DFT results

DFT (PBE) gives a two-dimensional crystal of GaSe an electron affinity of 4.01 eV.
DFT (PBE) gives CdAg2 (space group Fd-3m) a volumetric mass density of 9.013 g cm⁻³, an average nearest-neighbor distance ⟨d_NN⟩ of 2.935 Å, a length of lattice vector a of 7.850 Å and a mean bond length between the Cd site and its 16 nearest neighbours of 3.290 Å.